Computed values

ZnGaAsS (space group R3m), (11-20) surface, 9.8 Å film
functional: SG4
ionization potential (IP): 5.27 eV

WSSe (space group No. 62), two-dimensional crystal, 3-layer
functional: rVV10
cleaving energy: 0.47 J/m²